According to PET-MAD-S 1.6 (machine-learned potential), orthorhombic CaLaGeSn (No. 38) has a volume of 28.7 Å³ per atom.
According to PET-OMat-S (machine-learned potential), cubic Al2Si2O7 (No. 227) has a volume of 8.5 Å³ per atom.
At the r2SCAN meta-GGA level, cubic SrSiS3 (No. 221) shows a volume of 20.2 Å³ per atom.
According to PET-MAD-S 1.6 (machine-learned potential), tetragonal AlIn3Sb4 (No. 123) has a volume of 27.0 Å³ per atom.
According to r2SCAN+D3(BJ), monoclinic HfS3 (No. 11) has a volume of 20.2 Å³ per atom.
According to DFT (PBEsol), monoclinic NbTa7C4 (No. 6) has a volume of 13.6 Å³ per atom.
According to MACE-MPA-0 (machine-learned potential), NbRh7 (Fm-3m) has a volume of 14.6 Å³ per atom.
At the PET-MAD-S 1.6 (machine-learned potential) level, rhombohedral ZnPb4S5 (No. 166) shows a volume of 24.4 Å³ per atom.
According to HSE06 hybrid DFT, ZrPt2Mg (P42/mmc) has a volume of 17.4 Å³ per atom.
According to HSE06 hybrid DFT, tetragonal Pd5Ti3 (No. 123) (uniaxial strain ∥ [100]: -2.4%) has a volume of 15.3 Å³ per atom.
According to DFT (PBEsol), V6Ga2C (I4/mmm) (+1.5% biaxial strain in the (100) plane) has a volume of 12.7 Å³ per atom.
According to DFT (PBEsol), triclinic Zn2CuP2O8 (No. 2) has a volume of 11.1 Å³ per atom.